Computed values

| Compound | System | Functional | Remark | (+3/+1) charge transition level above the VBM of GaAs [eV] | E_c − E(+3/+1), GaAs [eV] | Defect level (+3/+1) above E_V of a-Al2O3 [eV] | Energy from the +3/+1 transition level up to the amorphous Al2O3 CBM [eV] |
|---|---|---|---|---|---|---|---|
| As monovacancy near the interface of Al2O3-capped, Ga-terminated GaAs(001) | d = 4.7 Å from interface 1 on the GaAs side, upper GaAs (001) face with cation termination contacting Al2O3, 4×Ga coordination | HSE06 hybrid DFT | one site in one model; one charge is only metastable; a nearby site is lower; a lower state of another sort isn't counted; this method missed its lab check | -0.10 | 1.35 | 2.64 | 2.79 |